Computed values

compound  space group  system  theory  result  lab value
CsPt3In4  P4/mmm  no spin  r²SCAN  density ρ 9.22 g/cm^3; energy of cohesion 3.84 eV per atom; DOS at E_F 0.44 per eV per atom  -
hexagonal yttrium palladium arsenide YPdAs  P63mc, no. 186  -  r²SCAN  density ρ 7.51 g/cm^3; energy of cohesion 4.99 eV per atom; DOS at E_F 0.121 per eV per atom  -
Ag2FeI4  I-42m  -  r2SCAN+U+rVV10  density ρ 5.18 g/cm^3; energy above the convex hull of competing phases 30 meV atom⁻¹  -
triclinic thallium silver zinc telluride TlAgZn3Te5  P1, no. 1  -  r2SCAN+rVV10  density ρ 6.24 g/cm^3; energy above the convex hull of competing phases 39 meV atom⁻¹; energy of cohesion 2.66 eV per atom  -
PtAuF6  C2/m  -  r²SCAN  density ρ 6.94 g/cm^3; energy of cohesion 3.04 eV per atom  -
orthorhombic potassium vanadium oxide K3VO4  Fmm2, no. 42  NSP calculation  r²SCAN  density ρ 2.76 g/cm^3; energy of cohesion 4.65 eV per atom  -
Os  P6/mmm  no spin  r²SCAN  density ρ 20.39 g/cm^3; energy of cohesion 6.90 eV per atom; DOS at E_F 1.264 per eV per atom  Os (P63/mmc): density 22570 kg/m³ (at STP), cohesive energy 787 kJ/mol (enthalpy of atomization at 298 K)
LiY4RhSi4  P21/m  -  r²SCAN  density ρ 4.79 g/cm^3; energy above the convex hull of competing phases 33 meV atom⁻¹; energy of cohesion 5.08 eV per atom; DOS at E_F 0.44 per eV per atom  -
tetragonal cobalt indium selenide Co2InSe4  P-42m, no. 111  -  r²SCAN  density ρ 5.24 g/cm^3; energy above the convex hull of competing phases 91 meV atom⁻¹; energy of cohesion 3.51 eV per atom; DOS at E_F 0.33 per eV per atom  -
tetragonal intermetallic WPt2Zn  P4/mmm, no. 123  -  r²SCAN  density ρ 17.96 g/cm^3; energy above the convex hull of competing phases 37 meV atom⁻¹; energy of cohesion 5.61 eV per atom; DOS at E_F 0.48 per eV per atom  -
ScZrSi2  Pmmn  -  r²SCAN  density ρ 4.48 g/cm^3; energy above the convex hull of competing phases 12 meV atom⁻¹; energy of cohesion 5.68 eV per atom; DOS at E_F 0.44 per eV per atom  -
LuRh4Zn3  Im-3m  -  r²SCAN  density ρ 11.20 g/cm^3; energy of cohesion 4.40 eV per atom; DOS at E_F 0.40 per eV per atom  -
Cs3Hg4F13  I4/mmm  -  r²SCAN  density ρ 6.85 g/cm^3; energy above the convex hull of competing phases 58 meV atom⁻¹; energy of cohesion 2.66 eV per atom; DOS at E_F 0.13 per eV per atom  -
rhombohedral silver bismuth sulfide AgBiS2  R-3m, no. 166  -  r2SCAN+rVV10  density ρ 7.24 g/cm^3; energy above the convex hull of competing phases -3 meV atom⁻¹; energy of cohesion 3.30 eV per atom  AgBiS2 (matildite, P-3m1): density 6.99 g/cm³ (calculated from cell, X-ray)
monoclinic silver vanadium oxide AgVO3  C2/m, no. 12  -  PBE  density ρ 1.16 g/cm^3; energy above the convex hull of competing phases 24 meV atom⁻¹; energy of cohesion 5.13 eV per atom  AgVO3 (orthorhombic): density 5200 kg/m³
monoclinic RuReBr2Cl4  C2/m, no. 12  -  r²SCAN  density ρ 4.51 g/cm^3; energy above the convex hull of competing phases 62 meV atom⁻¹; energy of cohesion 3.36 eV per atom  -
tetragonal chromium fluoride CrF2  P42/mmc, no. 131  -  r2SCAN+U  density ρ 0.97 g/cm^3; energy above the convex hull of competing phases 149 meV atom⁻¹  CrF2 (monoclinic, P21/c): density 3.79 g/cm³
ThRu2Sn  Fm-3m  -  r²SCAN  density ρ 11.85 g/cm^3; energy above the convex hull of competing phases 106 meV atom⁻¹; energy of cohesion 5.85 eV per atom; DOS at E_F 0.17 per eV per atom  -
K2HfF6  Cmcm  -  PBE  density ρ 4.51 g/cm^3; energy above the convex hull of competing phases 18 meV atom⁻¹; energy of cohesion 5.08 eV per atom  K2HfF6 (C2/c): density 4.76 g/cm³
trigonal silver cobalt oxide Ag2CoO2  P-3m1, no. 164  -  r²SCAN  density ρ 8.37 g/cm^3; energy above the convex hull of competing phases 9 meV atom⁻¹; energy of cohesion 4.02 eV per atom; DOS at E_F 0.30 per eV per atom  -
orthorhombic cesium silver iridium oxide Cs2AgIrO5  Fmm2, no. 42  -  r²SCAN  density ρ 5.85 g/cm^3; energy of cohesion 3.80 eV per atom  -
cubic intermetallic GdRuZn2  Fm-3m, no. 225  -  r²SCAN  density ρ 9.39 g/cm^3; energy above the convex hull of competing phases 241 meV atom⁻¹; energy of cohesion 3.41 eV per atom; DOS at E_F 0.77 per eV per atom  -
rhombohedral rubidium thallium lanthanum oxide Rb3TlLa2O4  R-3m, no. 166  NSP calculation  r²SCAN  density ρ 5.64 g/cm^3; energy of cohesion 4.59 eV per atom; DOS at E_F 0.11 per eV per atom  -
monoclinic Al2Sb4O13  C2/m, no. 12  -  r²SCAN  density ρ 5.24 g/cm^3; energy above the convex hull of competing phases 138 meV atom⁻¹; energy of cohesion 4.70 eV per atom  -